HSE06@PBE run on BiSbTe3, sheet, -0.75% biaxial strain in its plane finished: EA = 3.95 eV